{"compound": "NaGaSi", "space_group": "No. 164", "system": "Ca at the Na position, substitution level 1/18", "method": "DFT-r2SCAN", "calculated largest gap near E_F [eV]": 0.343, "calculated gap between the highest occupied and lowest unoccupied levels [eV]": 0.000}